Computed values

Task: estimate the r²SCAN result for Cu2IrAg (Pmmm).
Answer: D(E) averaged from about 0.2 eV below to about 0.2 eV above E_F 0.822 states/eV per atom, average band velocity magnitude at E_F 3.835 10⁵ m/s, direction-averaged Drude plasma frequency 5.684 eV and orientationally averaged ρλ figure of merit 7.611 10⁻¹⁶ Ω m²

Task: estimate the HSE result for Mo (+1.5% axial strain in the [001] direction).
Answer: D(E) averaged from about 0.2 eV below to about 0.2 eV above E_F 0.446 states/eV per atom and average band velocity magnitude at E_F 9.568 10⁵ m/s

Task: estimate the WC result for tetragonal Au2 Mg1 Sn1 (P4/mmm).
Answer: D(E) averaged from about 0.2 eV below to about 0.2 eV above E_F 0.323 states/eV per atom

Q: What does vdW-DF give for tetragonal B1 Ba1 Cu2 P1 (I4mm) (at the lattice parameters of BaIr2BP)?
A: The D(E) averaged from about 0.2 eV below to about 0.2 eV above E_F is 0.452 states/eV per atom.

Q: What does optB86b-vdW give for orthorhombic Al1 Ni2 (Cmc21) (under 5 GPa pressure)?
A: The D(E) averaged from about 0.2 eV below to about 0.2 eV above E_F is 0.721 states/eV per atom.

Q: What does LDA give for tetradymite-type Hf2PTe2?
A: The D(E) averaged from about 0.2 eV below to about 0.2 eV above E_F is 0.357 states/eV per atom.

Task: estimate the HSE result for B2 MnRh (under biaxial strain of +2.4% in the (110) plane, other dimensions fixed).
Answer: D(E) averaged from about 0.2 eV below to about 0.2 eV above E_F 0.379 states/eV per atom, spin polarisation of the electronic states near the Fermi level -20.05 %, maximum local spin moment 4.358 μB, strain energy E_s 17.60 meV atom⁻¹ and average in-plane normal stress (+ tensile, − compressive) 7.349 GPa
In experiments on unstrained MnRh (tetragonal CuAu (L1_0) type, P4/mmm), the ordered moment is 2.3 μB (for Mn, 77 K, neutron diffraction).

Task: estimate the AM05 result for orthorhombic In1 Pt2 Zn1 (Pmm2).
Answer: D(E) averaged from about 0.2 eV below to about 0.2 eV above E_F 0.267 states/eV per atom and average band velocity magnitude at E_F 10.56 10⁵ m/s

Task: estimate the r2SCAN+D3(BJ) result for cubic Al1 La3 O1 (Pm-3m) (+3.38% shear deformation between [110] and [001]).
Answer: D(E) averaged from about 0.2 eV below to about 0.2 eV above E_F 0.585 states/eV per atom, strain energy E_s 3.163 meV atom⁻¹ and shearing stress (τ) 1.231 GPa

Q: What does GGA-PBEsol give for orthorhombic Ag1 Ca1 Rh1 (Imma)?
A: The D(E) averaged from about 0.2 eV below to about 0.2 eV above E_F is 0.732 states/eV per atom, the G_H is 42.05 GPa, the VRH Young's modulus is 110.9 GPa, the direction-averaged Drude plasma frequency is 3.793 eV, the orientationally averaged ρλ figure of merit is 13.88 10⁻¹⁶ Ω m² and the ν (Hill average) is 0.319.

Q: What does rev-vdW-DF2 give for hexagonal Al1 C1 Sc3 (P63/mmc) (at the lattice parameters of Sc3AlO)?
A: The D(E) averaged from about 0.2 eV below to about 0.2 eV above E_F is 0.382 states/eV per atom.

Q: What does HSE give for tetragonal Au3 Rh1 V4 (I4/mmm) (at the lattice parameters of Ta4RhAu3) (remark: doubtful: the cells may be in different spin or electronic states, so their differences needn't come from the stated change)?
A: The D(E) averaged from about 0.2 eV below to about 0.2 eV above E_F is 0.357 states/eV per atom.

Q: What does HSE give for tetragonal V1 W2 Zr1 (P4/mmm)?
A: The D(E) averaged from about 0.2 eV below to about 0.2 eV above E_F is 0.978 states/eV per atom, the average band velocity magnitude at E_F is 4.918 10⁵ m/s, the elastic modulus C11 is 235.2 GPa, the elastic modulus C12 is 233.3 GPa, the elastic modulus C13 is 156.7 GPa and the elastic modulus C33 is 272.8 GPa.

Q: What does WC give for Mg2Sc3Ag (P4/mmm)?
A: The D(E) averaged from about 0.2 eV below to about 0.2 eV above E_F is 1.083 states/eV per atom.

Q: What does optPBE-vdW give for tetragonal Al1 Se1 Ti1 (P4/nmm)?
A: The D(E) averaged from about 0.2 eV below to about 0.2 eV above E_F is 0.703 states/eV per atom, the G_H is 46.57 GPa, the VRH Young's modulus is 119.6 GPa, the elastic modulus C11 is 137.5 GPa, the elastic modulus C12 is 101.9 GPa and the elastic modulus C13 is 54.17 GPa.

Q: What does HSE give for A15 V3Au (Pm-3n)?
A: The D(E) averaged from about 0.2 eV below to about 0.2 eV above E_F is 0.946 states/eV per atom.

Task: estimate the GW (G0W0 from PBEsol) result for 1T-TaS2 (-1.2% isotropic strain within the (0001) plane).
Answer: D(E) averaged from about 0.2 eV below to about 0.2 eV above E_F 0.440 states/eV per atom and average band velocity magnitude at E_F 5.865 10⁵ m/s

Q: What does rSCAN give for Rh5Pt (P4/mmm)?
A: The D(E) averaged from about 0.2 eV below to about 0.2 eV above E_F is 1.367 states/eV per atom.

Task: estimate the PBEsol+SOC result for tetragonal Ge2 Ti2 V1 Zr1 (P-4m2).
Answer: D(E) averaged from about 0.2 eV below to about 0.2 eV above E_F 0.901 states/eV per atom

Task: estimate the HSE12s result for hexagonal N2 O1 Sn1 V4 (P-6m2).
Answer: D(E) averaged from about 0.2 eV below to about 0.2 eV above E_F 0.569 states/eV per atom

Task: estimate the WC result for tetragonal C1 Hf3 O2 (I4/mmm) (at the lattice parameters of Hf3CN2).
Answer: D(E) averaged from about 0.2 eV below to about 0.2 eV above E_F 0.356 states/eV per atom

Task: estimate the vdW-DF2 result for tetragonal Ag1 Cu3 Pt2 (P4/mmm).
Answer: D(E) averaged from about 0.2 eV below to about 0.2 eV above E_F 0.418 states/eV per atom

Task: estimate the HSE12s result for orthorhombic Ge1 Pd1 Si1 Zr1 (Pmn21).
Answer: D(E) averaged from about 0.2 eV below to about 0.2 eV above E_F 0.176 states/eV per atom

Task: estimate the BEEF-vdW result for rhombohedral F6 Pb1 Ta1 (R-3).
Answer: D(E) averaged from about 0.2 eV below to about 0.2 eV above E_F 0.493 states/eV per atom